* Sc3AuGa2AlGe2 (Amm2, No. 38): PET-OMAD-S (machine-learned potential) (remark: without LO-TO splitting) highest phonon wavenumber at q = 0 (without LO–TO splitting) 318 1/cm
* ScAlO3 (scandium orthoaluminate) (Pm-3m, No. 221): LDA (remark: without LO-TO splitting) highest phonon wavenumber at q = 0 (without LO–TO splitting) 906 1/cm
* SrAu3Ag2 (P6/mmm, No. 191): r²SCAN ρ_0λ along c 9.603 10⁻¹⁶ Ω m²
* InHfSb (P4/nmm, No. 129): PET-OMat-S (machine-learned potential) incompressibility 78 GPa
* Pb4S6SeTe (R3m), on the lattice of Sn4S6SeTe: r²SCAN mean NN distance 2.577 Å, average of the 6 shortest interatomic distances from the Pb site 2.870 Å
* ordered W0.75Mo0.25 (Pmm2, No. 25): HSE06 (remark: doubtful) DOS near E_F (about ±0.2 eV) 0.297 states/eV per atom
* Rb2CdF2Br2 (I4/mmm, No. 139), fixed Rb2CdF2Cl2 cell: SevenNet-0 (machine-learned potential) lowest optical phonon frequency at Γ (imaginary shown as negative) 40.23 1/cm
* TiPdRhGa (I-4m2): PBEsol lowest optical phonon frequency at Γ (imaginary shown as negative) 118.3 1/cm
* BaCa2Mg (P4/mmm, No. 123): HSE06 calculated bandgap 0.0 eV
* TiHf2B6 (P6/mmm, No. 191): PBEsol (remark: without LO-TO splitting) highest phonon wavenumber at q = 0 (without LO–TO splitting) 888 1/cm
* ZrSiO4 (zirconium(IV) silicate) (I41/amd, No. 141): LDA calculated bandgap 4.8 eV; vs experiment: band gap 6.5 eV (body-centred tetragonal, approximate)
* ZnSiN2 (zinc silicon nitride) (R3m, No. 160), under 10 GPa pressure: PBEsol atomic volume 10 Å3/atom
* ordered Rh5Zn0.5Cd0.5 (I4/mmm, No. 139): PBEsol atomic volume 14 Å3/atom
* CaPdH6 (R-3m, No. 166): r²SCAN atomic volume 9 Å3/atom
* RbNa2H3 (Immm, No. 71), -0.75% axial strain in the [001] direction: HSE06 atomic volume 18 Å3/atom
* MgLaNO (P4/mmm, No. 123): HSE06 calculated bandgap 1.2 eV